Simulation summary

| formula | space group | system | functional | electron affinity χ [eV] | measured |
|---|---|---|---|---|---|
| (110) tetragonal SnS2 surface | No. 122 | t_film = 8.7 Å | HSE06@PBE | 4.74 | SnS2 (P-3m1): electron affinity 4.2 eV |